CdAlSbTe (space group R3m); HSE06's gap, shifted by Allen-Heine-Cardona theory (r2SCAN) and a learned potential's expansion (of a structure that only it relaxed); band gap at 300 K using r2SCAN phonons: 1.53 eV